Calculated properties

Calculations on a C DB backed by three Si atoms near the interface of SiO2 with the polar faces of 4H-SiC, interface model 3 (0.9 Å deep in 4H-SiC, interface 2, C-face (000-1) 4H-SiC/SiO2) with DFT-HSE06 (remark: one site in one model; one charge is only metastable; this method failed its lab check) yield an ε(+1/0) − E_VBM, 4H-SiC of -0.08 eV.